{"formula": "BaMn4O8", "sg": "I4/m", "case": "(110) surface, ending in half a plane of O over half a plane of Ba, half a plane of O and Mn", "xc": "DFT-r2SCAN", "E_vac − EF [eV]": 4.26}
{"formula": "Ba3P2Se8", "sg": "P21/c", "case": "As on Se's site, site 4e at 0.12 0.55 0.15", "xc": "r2SCAN+rVV10 with HSE06 band edges", "number of unpaired spins in charge state +2": 1, "number of unpaired spins in charge state +1": 0.00, "number of unpaired spins in charge state 0": 1, "number of unpaired spins in charge state -1": 0.00}